DFT results

GaAlN2 [P3m1], P3m1 order with 50% unlike pairs; LDA; energy measured from that of the P3m1 ordering with an unlike-pair fraction of 33%: 0.132 meV/atom